First-principles data

| Formula | Symmetry | Method | Result |
|---|---|---|---|
| cubic LaRhH6 | F-43m, cubic | DFT (r2SCAN) | density ρ 4.43 g/cc; E_coh per atom 3.43 eV/atom |
| tetragonal LiIrSi | P4/nmm, tetragonal | DFT (r2SCAN) | total magnetic moment per atom 0.00 Bohr magnetons per atom |
| orthorhombic Ba2InSbSe5 | Cmc2_1, orthorhombic | DFT (r2SCAN) | E_form -1.40 eV/atom |
| monoclinic Ca2ZrSi4O12 | P2_1/m, monoclinic | DFT (r2SCAN) | total magnetic moment per atom 0.00 Bohr magnetons per atom |